{"formula": "LiCa3ErO5", "sg": "Cc, monoclinic", "xc": "a search for hops corrected in HSE06 (with a learned potential, which alone relaxed some or all structures)", "Em (Cu_i, lowest-barrier path, HSE06) [eV]": 1.39}
{"formula": "α-Al2O3", "sg": "R-3c", "xc": "HSE06 (on a learned potential's structures, which DFT didn't relax again where its forces were small, with any size correction from that potential's own relaxations, and in HSE06's lattice)", "Em (Cu_i, lowest-barrier path, HSE06) [eV]": 1.87}
{"formula": "NiWO4", "sg": "P2/c", "xc": "a search for hops corrected in HSE06 (with a learned potential, which alone relaxed some or all structures)", "Em (Cu_i, lowest-barrier path, HSE06) [eV]": 0.31}
{"formula": "Sc3BO6", "sg": "Pnma, orthorhombic", "case": "ion: Cu, by: interstitial, directions: 1", "xc": "HSE06 (on a learned potential's structures, which DFT didn't relax again where its forces were small, with any size correction from that potential's own relaxations, and in HSE06's lattice)", "Em (Cu_i, lowest-barrier path, HSE06) [eV]": 1.59}